one-shot HSE06 on r²SCAN+rVV10 orbitals and geometries run on unsupported 8-cation-layer (001) slab cleaved from ferroelectric o-ZrO2 (Pca21), bulk P ∥ c, 2 H2O/face taken up in a 27 Å² cell, P+ and P− faces as cut (remark: not checked against measurements; the film left that phase as it relaxed, and what it became depends on the search; sensitive to the arrangement of H; the k-mesh can miss a band edge) finished: ionisation energy (polarization's positive face) = 5.93 eV, ionisation energy (polarization's negative face) = 6.60 eV, electron affinity (polarization's positive face) = 0.50 eV, electron affinity (polarization's negative face) = 1.16 eV, calculated band gap (counting any surface states) = 5.43 eV
DFT (PBEsol) run on Sn4 cluster on Cu(100), not reacted with the substrate (remark: the same calculation in r2SCAN+rVV10 missed its lab check) finished: energy of the heaped or upright form less the flat-lying form = 1.08 eV